Simulation summary

When Zr₂MoPd (P4/mmm) (at the lattice parameters of Ti₂MoPd) is calculated with HISS, the lowest zone-center optical phonon frequency (negative if imaginary) is 104.9 cm-1.

When Ba₄AsBiO (I4mm) is calculated with r²SCAN, the lowest zone-center optical phonon frequency (negative if imaginary) is 40.30 cm-1, the mean phonon thermal conductivity κph at a temperature of 300 K is 0.751 W/m-K, the lattice thermal conductivity perpendicular to the c axis at 300 K is 0.836 W/m-K, the c-axis phonon thermal conductivity κph at T = 300 K is 0.581 W/m-K and the average lattice thermal conductivity of the isotopically pure crystal at 300 K is 0.751 W/m-K.

When Mg₂In₂O₅ (R3m) is calculated with GGA-PBEsol, the lowest zone-center optical phonon frequency (negative if imaginary) is 62.87 cm-1, the orientationally averaged electronic relative permittivity εr,∞ is 4.102, the polarization-averaged long-wavelength refractive index is 2.025 and the birefringence (ne − no) is -0.059.

We ran r²SCAN on InGaY2N4 (R3m) (+1.2% uniaxial strain along [11-20]) and found that its lowest zone-center optical phonon frequency (negative if imaginary) is 42.18 cm-1.